Calculated properties

At the HSEsol level, the (10-10) facet of Sn3NiPt2La3 [P-62m, #189] (6.6 Å thick) shows an electronic DOS in a window of about ±0.2 eV centered on the Fermi energy of 0.630 states/eV per atom.
At the DFT (r2SCAN) level, the (001) surface of Pt5PdCu6 [P2/m] (6.5 Å film) shows an electronic DOS in a window of about ±0.2 eV centered on the Fermi energy of 0.845 states/eV per atom.
According to DFT (r2SCAN), a (111) film of Pd2Ni6N (about 8 Å thick (on the ordered crystal's own axes), with Co for the outermost Ni) has an electronic DOS in a window of about ±0.2 eV centered on the Fermi energy of 0.940 states/eV per atom, a degree of spin polarisation around EF of -54.39 % and a largest atomic spin magnetic moment of 1.912 Bohr magnetons.
According to r²SCAN+rVV10, the (110) facet of NiRu4Hf5 [P4/mmm, #123] (4.5 Å thick) (remark: doubtful) has an electronic DOS in a window of about ±0.2 eV centered on the Fermi energy of 0.553 states/eV per atom.
At the hybrid DFT (HSE06) level, the (101) surface of MgMn2Rh3 [P4/mmm] (11.4 Å film) shows an electronic DOS in a window of about ±0.2 eV centered on the Fermi energy of 0.398 states/eV per atom, a degree of spin polarisation around EF of 25.46 % and a largest atomic spin magnetic moment of 4.389 Bohr magnetons.
According to DFT (r2SCAN), Zn2CuPdBa4 [P-6m2, #187] has an electronic DOS in a window of about ±0.2 eV centered on the Fermi energy of 0.841 states/eV per atom.
According to HSEsol, a film with its surfaces parallel to the (110) planes of Au5Y4La (ca. 10 Å thick, outermost gold exchanged for copper) has an electronic DOS in a window of about ±0.2 eV centered on the Fermi energy of 0.736 states/eV per atom.
At the DFT (LDA) level, Sn2CuBa [Cmcm, #63] shows an electronic DOS in a window of about ±0.2 eV centered on the Fermi energy of 0.450 states/eV per atom.
At the DFT (r2SCAN) level, a (110) film of La2AuGe (about 10 Å thick (on the ordered crystal's own axes), with Y for the outermost La) shows an electronic DOS in a window of about ±0.2 eV centered on the Fermi energy of 0.922 states/eV per atom.
At the hybrid DFT (HSE06) level, the (100) facet of Al2CuAu7 [I4/mmm, #139] (8.3 Å thick) (remark: doubtful) shows an electronic DOS in a window of about ±0.2 eV centered on the Fermi energy of 0.331 states/eV per atom.
According to r²SCAN+D3(BJ), an atomically thin sheet of ErHCl [R-3m, #166] (1 layer thick) has an electronic DOS in a window of about ±0.2 eV centered on the Fermi energy of 2.084 states/eV per atom, a degree of spin polarisation around EF of -97.15 % and a largest atomic spin magnetic moment of 2.789 Bohr magnetons.
At the r²SCAN+SOC level, the (100) facet of AlPt2Sc3 [Immm, #71] (3.5 Å thick) shows an electronic DOS in a window of about ±0.2 eV centered on the Fermi energy of 0.831 states/eV per atom.
At the hybrid DFT (HSE06) level, the (100) surface of AuSnSb2 [Cmmm] (5.9 Å film) (remark: doubtful) shows an electronic DOS in a window of about ±0.2 eV centered on the Fermi energy of 0.354 states/eV per atom.
At the rev-vdW-DF2 level, the (100) facet of Ni2YbGe2 [I4/mmm, #139] (8.0 Å thick) (remark: doubtful) shows an electronic DOS in a window of about ±0.2 eV centered on the Fermi energy of 0.549 states/eV per atom.
According to r²SCAN+SOC, the (100) facet of PdVNb6 [I4/mmm, #139] (4.6 Å thick) (remark: doubtful) has an electronic DOS in a window of about ±0.2 eV centered on the Fermi energy of 1.260 states/eV per atom.
According to vdW-DF-C09, the (100) facet of Ni5Mo [Cmmm, #65] (5.3 Å thick) has an electronic DOS in a window of about ±0.2 eV centered on the Fermi energy of 1.369 states/eV per atom.